## nitrogen-vacancy–chlorine complex near the interface of Si3N4-capped polar Al0.25Ga0.75N, 1.2 Å into the amorphous Si3N4 from interface 1, the metal face, (0001), of Al0.25Ga0.75N against Si3N4
TASK results
remark: one site in one model; a metastable level in HSE06; the same calculation in HSE06 missed its lab check
transition level above valence band of Al0.25Ga0.75N (+2/+1): 3.35 eV